DFT results

r2SCAN+rVV10 predicts that polar orthorhombic (Pca21) ZrO2 with Al on 18.8% of the cation sites and compensating vacancies on 4.69% of the O sites (stress-free, one quasi-random Zr26Al6O61 cell, single domain, axis 1 the long one and 3 along the polarization as counted from fluorite) (remark: not checked against measurements; the polar phase is strongly distorted) has an e31 of -0.08 C/m², an e32 of -0.99 C/m², an e15 of 0.07 C/m² and an e24 of 1.17 C/m².
DFT (r2SCAN) predicts that polar Pca2₁ HfO$_{2}$ containing Y on 12.5% of cation sites together with compensating O-site vacancies on 3.12% of O sites (film orientation (111), biaxial strain +2%, alloy model: one Hf$_{28}$Y$_{4}$O$_{62}$ SQS, domain state: single, tensor axes: 1 = long axis, 3 = P direction from the fluorite reference) (remark: not checked against measurements) has an e31 of -3.26 C/m², an e32 of -2.38 C/m², an e15 of -0.46 C/m² and an e24 of 0.99 C/m².